MoPd4 (I4/m) (+2% biaxial strain in the (001) plane) was studied in hybrid DFT (HSE06), where its density of states within about 0.2 eV of the Fermi level equals 0.600 states/eV per atom, its energy relative to the unstrained cell equals 6.364 meV/atom and its mean in-plane stress, positive in tension equals 3.421 GPa.